Simulation summary

Q: What does r²SCAN give for Sc at the Σ7 (321)[-111] symmetric tilt grain boundary in bcc Mo (one solute atom per 0.93 nm²) (remark: only its sign was checked against measurements)?
A: The Rice-Wang change in the work of separation per solute atom (negative if embrittling) (solute at its most stable site on either fracture surface) is -0.51 eV and the change in the work of separation per area (solute at its most stable site on either fracture surface) is -0.09 J/m².

Q: What does RPBE give for Nb at the coincidence interface of Ru(0001) with Ta-terminated WC-type TaN(0001) (one solute atom per 1.01 nm², matched at 16:13 surface cells, rotated by 13.9°, TaN strained by 2.2% and 2.2%) (remark: the same calculation in r2SCAN missed its lab check; an idealized interface, with no sites tried inside the TaN; the conductor would break within itself first)?
A: The Rice-Wang change in the work of separation per solute atom (negative if embrittling) (solute on the Ru fracture surface) is -0.25 eV.

Task: estimate the r²SCAN result for B segregant at the coincidence interface between Cu(111) and β-Si3N4(0001) (solute coverage 1 atom per 0.50 nm², 9:1 coincidence cell, 0° rotation, Si3N4 strained -0.3% and -0.3%) (remark: this method missed its lab check; an idealized interface, with no sites tried inside the Si3N4; the fracture surfaces are metastable; may not be fully relaxed; the conductor would break within itself first; holds only for this coverage, as the guest rebuilds the face; includes a transfer of charge that parted faces wouldn't have).
Answer: Rice-Wang change in the work of separation per solute atom (negative if embrittling) (solute on the Si3N4 fracture surface) -2.02 eV and change in the work of separation per area (solute on the Si3N4 fracture surface) -0.65 J/m²

Q: What does r²SCAN give for Mo substituting for Al at the coincidence interface of NiAl(110) with bcc Ta(110) (one solute atom per 0.70 nm², matched at 2:3 surface cells, rotated by 0°, Ta strained by 0.1% and 0.1%) (remark: this method missed its lab check; an idealized interface, with no sites tried inside the Ta; the conductor would break within itself first)?
A: The Rice-Wang change in the work of separation per solute atom (negative if embrittling) (solute on the Ta fracture surface) is 2.03 eV and the change in the work of separation per area (solute on the Ta fracture surface) is 0.47 J/m².

Q: What does GGA-PBEsol give for Mo at the Rh(111)/TiN(001) coincidence interface (solute coverage 1 atom per 1.00 nm², 16:11 coincidence cell, 4.3° rotation, TiN strained 2.4% and -0.8%) (remark: the same calculation in r2SCAN missed its lab check; an idealized interface, with no sites tried inside the TiN)?
A: The Rice-Wang change in the work of separation per solute atom (negative if embrittling) (solute on the Rh fracture surface) is -0.15 eV.

Task: estimate the r²SCAN result for nickel impurity at the (10-13)[1-210] symmetric tilt boundary in hexagonal close-packed ruthenium (one solute per 0.67 nm² of boundary area) (remark: only its sign was checked against measurements; the host has moments that may be an artifact).
Answer: Rice-Wang change in the work of separation per solute atom (negative if embrittling) (solute left where the cleavage finds it) -0.20 eV and change in the work of separation per area (solute left where the cleavage finds it) -0.05 J/m²

Task: estimate the RPBE result for interstitial C at the metastable form of the coincidence interface of Si-terminated NiSi2(111) with O-terminated α-quartz SiO2(0001) (solute coverage 1 atom per 0.88 nm², 7:4 coincidence cell, 19.1° rotation, SiO2 strained 2.4% and 2.4%) (remark: the same calculation in r2SCAN missed its lab check; an idealized interface, with no sites tried inside the SiO2; the partner has distorted; the clean interface may be only metastable; the conductor would break within itself first; the fracture surfaces are metastable; the bare oxygen-rich face may have a lower form).
Answer: Rice-Wang change in the work of separation per solute atom (negative if embrittling) (solute on the NiSi2 fracture surface) -0.43 eV

Task: estimate the RPBE result for W at the coincidence interface of Cu(111) with Si-terminated 3C-SiC(111) (one solute atom per 0.72 nm², matched at 13:9 surface cells, rotated by 13.9°, SiC strained by -1.4% and -1.4%) (remark: the same calculation in r2SCAN missed its lab check; an idealized interface, with no sites tried inside the SiC; the conductor would break within itself first; includes a transfer of charge that parted faces wouldn't have).
Answer: Rice-Wang change in the work of separation per solute atom (negative if embrittling) (solute on the SiC fracture surface) 1.23 eV

Task: estimate the RPBE result for Ti substituting for Si at the (211) twin boundary in C11b MoSi2 (one solute atom per 0.85 nm²) (remark: not checked against measurements).
Answer: Rice-Wang change in the work of separation per solute atom (negative if embrittling) (solute left where the cleavage finds it) 1.26 eV

Q: What does GGA-PBEsol give for niobium segregated at the Mo(110)∥Ti(0001) coincidence interface (areal solute density 1/1.05 nm⁻², commensurate 15:14 surface cells, θ = 0.4°, ε(Ti) = 1.4%, -0.6%) (remark: the same calculation in r2SCAN missed its lab check; an idealized interface, with no sites tried inside the Ti; the partner has distorted; may depend strongly on the coverage)?
A: The Rice-Wang change in the work of separation per solute atom (negative if embrittling) (solute on the Ti fracture surface) is 2.26 eV.

Task: estimate the r²SCAN result for titanium substituted for silicon at the (103)[010] symmetrical tilt grain boundary in C11b-structured WSi2 (one solute per 1.00 nm² of boundary area) (remark: not checked against measurements).
Answer: Rice-Wang change in the work of separation per solute atom (negative if embrittling) (solute at its most stable site on either fracture surface) 0.01 eV, change in the work of separation per area (solute at its most stable site on either fracture surface) 0.00 J/m² and free-surface segregation energy from a substitutional site in bulk WSi2 (negative if bound) (solute at its most stable site on either fracture surface) -1.65 eV

Task: estimate the RPBE result for interstitial O in the coincidence interface between N-terminated WC-type TaN(0001) and Si-terminated CoSi2(111) (solute coverage 1 atom per 0.86 nm², 7:12 coincidence cell, 10.9° rotation, TaN strained -2.2% and -2.2%) (remark: the same calculation in r2SCAN missed its lab check; an idealized interface, with no sites tried inside the TaN; a lower structure may exist; the clean interface may be only metastable; the fracture surfaces are metastable; a lower, rearranged form isn't counted; the conductor would break within itself first).
Answer: Rice-Wang change in the work of separation per solute atom (negative if embrittling) (solute on the CoSi2 fracture surface) -0.11 eV

Q: What does r²SCAN give for interstitial B at the coincidence interface of tetragonal MoSi2(110) with TiN(001) (solute coverage 1 atom per 1.06 nm², 6:12 coincidence cell, 1.7° rotation, TiN strained 2.7% and -3.8%) (remark: this method missed its lab check; an idealized interface, with no sites tried inside the TiN)?
A: The Rice-Wang change in the work of separation per solute atom (negative if embrittling) (solute on the MoSi2 fracture surface) is 1.04 eV and the change in the work of separation per area (solute on the MoSi2 fracture surface) is 0.16 J/m².

Q: What does GGA-PBEsol give for bismuth segregated at the Mo(110)∥Ru(0001) coincidence interface (areal solute density 1/1.05 nm⁻², commensurate 15:16 surface cells, θ = 24.7°, ε(Ru) = 3%, 0.9%) (remark: the same calculation in r2SCAN missed its lab check; an idealized interface, with no sites tried inside the Ru)?
A: The Rice-Wang change in the work of separation per solute atom (negative if embrittling) (solute on the Mo fracture surface) is -3.15 eV.

Task: estimate the GGA-PBEsol result for Cu replacing Si at the Σ9 (221) symmetric tilt grain boundary about [1-10] in fluorite-type CoSi2 (one solute per 1.27 nm² of boundary area) (remark: not checked against measurements).
Answer: Rice-Wang change in the work of separation per solute atom (negative if embrittling) (solute left where the cleavage finds it) 0.26 eV

Task: estimate the RPBE result for RuAl (CsCl prototype), Σ5 (210)[001] symmetric tilt GB, Cu on Ru site (one solute per 1.19 nm² of boundary area) (remark: not checked against measurements).
Answer: Rice-Wang change in the work of separation per solute atom (negative if embrittling) (solute left where the cleavage finds it) -0.11 eV

Q: What does r²SCAN give for Mn segregated to the coincidence interface between Rh(111) and N-terminated wurtzite AlN(000-1) (solute coverage 1 atom per 0.75 nm², 4:3 coincidence cell, 30° rotation, AlN strained -0.1% and -0.1%) (remark: this method missed its lab check; an idealized interface, with no sites tried inside the AlN; includes a transfer of charge that parted faces wouldn't have)?
A: The Rice-Wang change in the work of separation per solute atom (negative if embrittling) (solute on the AlN fracture surface) is -1.11 eV and the change in the work of separation per area (solute on the AlN fracture surface) is -0.24 J/m².

Task: estimate the GGA-PBEsol result for Cl substituting for Sc at the coincidence interface of Al3Sc(111) with Si-terminated 3C-SiC(111) (one solute atom per 1.16 nm², matched at 4:13 surface cells, rotated by 13.9°, SiC strained by 4.1% and 4.1%) (remark: the same calculation in r2SCAN missed its lab check; an idealized interface, with no sites tried inside the SiC; the conductor would break within itself first).
Answer: Rice-Wang change in the work of separation per solute atom (negative if embrittling) (solute on the Al3Sc fracture surface) -0.64 eV

Q: What does RPBE give for Mg at the coincidence interface of Mo(110) with β-Si3N4(0001) (one solute atom per 1.05 nm², matched at 15:2 surface cells, rotated by 19.5°, Si3N4 strained by 3.6% and 1.5%) (remark: the same calculation in r2SCAN missed its lab check; an idealized interface, with no sites tried inside the Si3N4; the fracture surfaces are metastable; the parted face has a broken bond, near which the guest sits; includes a transfer of charge that parted faces wouldn't have)?
A: The Rice-Wang change in the work of separation per solute atom (negative if embrittling) (solute on the Si3N4 fracture surface) is -2.53 eV.

Task: estimate the RPBE result for Mo at the Cu/TaN coincidence phase boundary, (111) plane of Cu against the N-terminated (0001) plane of WC-type TaN (solute coverage 1 atom per 0.66 nm², 4:3 coincidence cell, 30° rotation, TaN strained -0.6% and -0.6%) (remark: the same calculation in r2SCAN missed its lab check; an idealized interface, with no sites tried inside the TaN; the two sides sheared, so it depends on the coverage; the fracture surfaces are metastable).
Answer: Rice-Wang change in the work of separation per solute atom (negative if embrittling) (solute on the Cu fracture surface) 2.35 eV

Task: estimate the RPBE result for interstitial fluorine at the Σ3 symmetric tilt grain boundary with (111) boundary plane and [1-10] tilt axis in fluorite NiSi2 (one solute per 0.88 nm² of boundary area) (remark: not checked against measurements).
Answer: Rice-Wang change in the work of separation per solute atom (negative if embrittling) (solute at its most stable site on either fracture surface) -2.35 eV

Q: What does GGA-PBEsol give for tin at the coincidence-lattice interface of ruthenium (0001) with the titanium-terminated (111) face of TiN (solute coverage 1 atom per 1.01 nm², 16:13 coincidence cell, 13.9° rotation, TiN strained 0.3% and 0.3%) (remark: the same calculation in r2SCAN missed its lab check; an idealized interface, with no sites tried inside the TiN; the conductor would break within itself first)?
A: The Rice-Wang change in the work of separation per solute atom (negative if embrittling) (solute on the TiN fracture surface) is -0.86 eV.

Task: estimate the r²SCAN result for Ca solute at the Σ5(310)[001] STGB in fcc Cu (one solute per 0.81 nm² of boundary area) (remark: only its sign was checked against measurements).
Answer: Rice-Wang change in the work of separation per solute atom (negative if embrittling) (solute left where the cleavage finds it) -0.66 eV and change in the work of separation per area (solute left where the cleavage finds it) -0.13 J/m²

Task: estimate the GGA-PBEsol result for Ru substituting for Si at the coherent interface of C54 TiSi2(001) with O-terminated α-quartz SiO2(0001) (one solute atom per 0.59 nm², matched at 1:1 surface cells, rotated by 0.1°, SiO2 strained by -2.9% and -3.4%, with a the shortest axis and c the longest) (remark: the same calculation in r2SCAN missed its lab check; an idealized interface, with no sites tried inside the SiO2; may depend strongly on the coverage; the conductor would break within itself first; the fracture surfaces are metastable; the bare oxygen-rich face may have a lower form).
Answer: Rice-Wang change in the work of separation per solute atom (negative if embrittling) (solute on the TiSi2 fracture surface) -0.39 eV

Q: What does r²SCAN give for Ti incorporated on the Si sublattice where Si-terminated CoSi2(111) meets Ru(0001) in a coincidence lattice (areal solute density 1/0.86 nm⁻², commensurate 7:13 surface cells, θ = 5.2°, ε(Ru) = 2%, 2%) (remark: this method missed its lab check; an idealized interface, with no sites tried inside the Ru; the conductor would break within itself first)?
A: The Rice-Wang change in the work of separation per solute atom (negative if embrittling) (solute on the CoSi2 fracture surface) is 0.22 eV and the change in the work of separation per area (solute on the CoSi2 fracture surface) is 0.04 J/m².

Q: What does GGA-PBEsol give for Ta at the Σ9 (221)[1-10] symmetric tilt grain boundary in fcc Rh (one solute atom per 0.87 nm²) (remark: only its sign in r2SCAN was checked against measurements)?
A: The Rice-Wang change in the work of separation per solute atom (negative if embrittling) (solute at its most stable site on either fracture surface) is -0.23 eV.

Q: What does GGA-PBEsol give for Mn substituting for Si at the coincidence interface of C54 TiSi2(001) with Ta-terminated WC-type TaN(0001) (solute density one per 1.38 nm², 7:19 coincidence cell, 4.2° rotation, TaN strained by -1.2% and -1.8%, cell setting with a shortest and c longest) (remark: the same calculation in r2SCAN missed its lab check; an idealized interface, with no sites tried inside the TaN; may depend strongly on the coverage; the conductor would break within itself first)?
A: The Rice-Wang change in the work of separation per solute atom (negative if embrittling) (solute on the TiSi2 fracture surface) is 0.36 eV.

Task: estimate the RPBE result for nickel at the coincidence interface joining Rh(111) to bcc Ta(110) (areal solute density 1/0.75 nm⁻², commensurate 6:5 surface cells, θ = 19.5°, ε(Ta) = -0.4%, -2.4%) (remark: the same calculation in r2SCAN missed its lab check; an idealized interface, with no sites tried inside the Ta; the conductor would break within itself first).
Answer: Rice-Wang change in the work of separation per solute atom (negative if embrittling) (solute on the Ta fracture surface) -0.48 eV

Task: estimate the GGA-PBEsol result for Si substituting for Ta at the (10-12) twin boundary in WC-type TaN (one solute atom per 0.69 nm²) (remark: not checked against measurements).
Answer: Rice-Wang change in the work of separation per solute atom (negative if embrittling) (solute at its most stable site on either fracture surface) -2.48 eV

Q: What does GGA-PBEsol give for Pb segregant at the N-terminated Cu(111)/TiN(111) coincidence interface (solute coverage 1 atom per 0.66 nm², 4:3 coincidence cell, 30° rotation, TiN strained -2.4% and -2.4%) (remark: the same calculation in r2SCAN missed its lab check; an idealized interface, with no sites tried inside the TiN)?
A: The Rice-Wang change in the work of separation per solute atom (negative if embrittling) (solute on the TiN fracture surface) is -3.72 eV.

Q: What does GGA-PBEsol give for B impurity at the bcc-W Σ19(116)[1-10] STGB (one solute per 0.62 nm² of boundary area) (remark: only its sign in r2SCAN was checked against measurements)?
A: The Rice-Wang change in the work of separation per solute atom (negative if embrittling) (solute left where the cleavage finds it) is 0.29 eV.

Task: estimate the GGA-PBEsol result for substitutional Ta on the Al site at the Σ5 (310)[001] symmetric tilt grain boundary in L1₂-ordered Al3Sc (one solute per 1.06 nm² of boundary area) (remark: not checked against measurements).
Answer: Rice-Wang change in the work of separation per solute atom (negative if embrittling) (solute left where the cleavage finds it) 1.02 eV